compound & symmetry & case & theory & remark & result \\
\hline
Sr4Hf3TiO12 & P-1 & holes & r2SCAN with spin–orbit coupling & - & S at carrier concentration 1e+18 cm⁻³ and T = 300 K 737 μV/K; S at carrier concentration 1e+19 cm⁻³ and T = 300 K 539 μV/K; S at carrier concentration 1e+20 cm⁻³ and T = 300 K 344 μV/K; S at carrier concentration 1e+21 cm⁻³ and T = 300 K 168 μV/K \\
Li3DySb2 & P-3m1 & electrons & r2SCAN with spin–orbit coupling & The undoped crystal's own electrons and holes change the coefficient by 10 μV/K or more up to 10²⁰ per cm³ at 300 K, up to 10²⁰ at 600 K and up to 10²⁰ at 900 K, and the second set's often at heavier doping and lower temperature too. Those values hang on the overlap, and on giving electrons and holes the same relaxation time. r2SCAN can close a real gap. In the DFT code and without spin-orbit coupling, HSE06 gives these bands a gap of 0.12 eV & S at carrier concentration 1e+18 cm⁻³ and T = 300 K -38 μV/K; S at carrier concentration 1e+19 cm⁻³ and T = 300 K -53 μV/K; S at carrier concentration 1e+20 cm⁻³ and T = 300 K -88 μV/K; S at carrier concentration 1e+21 cm⁻³ and T = 300 K -41 μV/K \\
γ-orthorhombic B & - & holes & r2SCAN with spin–orbit coupling & - & S at carrier concentration 1e+18 cm⁻³ and T = 300 K 564 μV/K; S at carrier concentration 1e+19 cm⁻³ and T = 300 K 367 μV/K; S at carrier concentration 1e+20 cm⁻³ and T = 300 K 180 μV/K; S at carrier concentration 1e+21 cm⁻³ and T = 300 K 58 μV/K \\
Li5SbO5 & C2/m & holes & HSE06 with spin–orbit coupling & - & S at carrier concentration 1e+18 cm⁻³ and T = 300 K 648 μV/K; S at carrier concentration 1e+19 cm⁻³ and T = 300 K 451 μV/K; S at carrier concentration 1e+20 cm⁻³ and T = 300 K 266 μV/K; S at carrier concentration 1e+21 cm⁻³ and T = 300 K 144 μV/K \\
ThAu2Si2 & I4/mmm & electrons & r2SCAN with spin–orbit coupling & The undoped crystal's own electrons and holes change the coefficient by 10 μV/K or more up to 10²¹ per cm³ at 300 K, up to 10²¹ at 600 K and up to 10²¹ at 900 K, and the second set's often at heavier doping and lower temperature too. Those values, of which some even have their sign reversed, hang on the overlap, and on giving electrons and holes the same relaxation time. r2SCAN can close a real gap & S at carrier concentration 1e+18 cm⁻³ and T = 300 K 4 μV/K; S at carrier concentration 1e+19 cm⁻³ and T = 300 K 4 μV/K; S at carrier concentration 1e+20 cm⁻³ and T = 300 K 4 μV/K; S at carrier concentration 1e+21 cm⁻³ and T = 300 K 5 μV/K \\
La3NS3 & Pnma & electrons & HSE06 with spin–orbit coupling & - & S at carrier concentration 1e+18 cm⁻³ and T = 300 K -420 μV/K; S at carrier concentration 1e+19 cm⁻³ and T = 300 K -228 μV/K; S at carrier concentration 1e+20 cm⁻³ and T = 300 K -84 μV/K \\
BaMgF4 & Cmcm & electrons & HSE06 with spin–orbit coupling & - & S at carrier concentration 1e+18 cm⁻³ and T = 300 K -406 μV/K; S at carrier concentration 1e+19 cm⁻³ and T = 300 K -215 μV/K; S at carrier concentration 1e+20 cm⁻³ and T = 300 K -69 μV/K \\
K2TiSi6O15 & P-1 & holes & HSE06 with spin–orbit coupling & - & S at carrier concentration 1e+18 cm⁻³ and T = 300 K 711 μV/K; S at carrier concentration 1e+19 cm⁻³ and T = 300 K 513 μV/K; S at carrier concentration 1e+20 cm⁻³ and T = 300 K 315 μV/K; S at carrier concentration 1e+21 cm⁻³ and T = 300 K 121 μV/K \\
CuAlGeSe4 & I-4 & electrons & HSE06 with spin–orbit coupling & - & S at carrier concentration 1e+18 cm⁻³ and T = 300 K -477 μV/K; S at carrier concentration 1e+19 cm⁻³ and T = 300 K -286 μV/K; S at carrier concentration 1e+20 cm⁻³ and T = 300 K -123 μV/K; S at carrier concentration 1e+21 cm⁻³ and T = 300 K -37 μV/K \\
Li4(OH)3Br & P21/m & electrons & r2SCAN with spin–orbit coupling & - & S at carrier concentration 1e+18 cm⁻³ and T = 300 K -416 μV/K; S at carrier concentration 1e+19 cm⁻³ and T = 300 K -225 μV/K; S at carrier concentration 1e+20 cm⁻³ and T = 300 K -75 μV/K \\
HfNi3 & R-3m & holes & r2SCAN with spin–orbit coupling & The undoped crystal's own electrons and holes change the coefficient by 10 μV/K or more up to 10²¹ per cm³ at 300 K, up to 10²¹ at 600 K and up to 10²¹ at 900 K, and the second set's often at heavier doping and lower temperature too. Those values, of which some even have their sign reversed, hang on the overlap, and on giving electrons and holes the same relaxation time. HSE06 gives these bands no gap & S at carrier concentration 1e+18 cm⁻³ and T = 300 K -18 μV/K; S at carrier concentration 1e+19 cm⁻³ and T = 300 K -18 μV/K; S at carrier concentration 1e+20 cm⁻³ and T = 300 K -18 μV/K; S at carrier concentration 1e+21 cm⁻³ and T = 300 K -2 μV/K \\
AgAsS & Pnma & electrons & r2SCAN with spin–orbit coupling & The undoped crystal's own electrons and holes change the coefficient by 10 μV/K or more up to 10¹⁹ per cm³ at 300 K, up to 10¹⁹ at 600 K and up to 10²⁰ at 900 K, and the second set's often at heavier doping and lower temperature too. Those values hang on the gap, and on giving electrons and holes the same relaxation time. r2SCAN usually makes a gap too narrow. HSE06 gives these bands a gap of 0.60 eV & S at carrier concentration 1e+18 cm⁻³ and T = 300 K -145 μV/K; S at carrier concentration 1e+19 cm⁻³ and T = 300 K -251 μV/K; S at carrier concentration 1e+20 cm⁻³ and T = 300 K -112 μV/K; S at carrier concentration 1e+21 cm⁻³ and T = 300 K -34 μV/K \\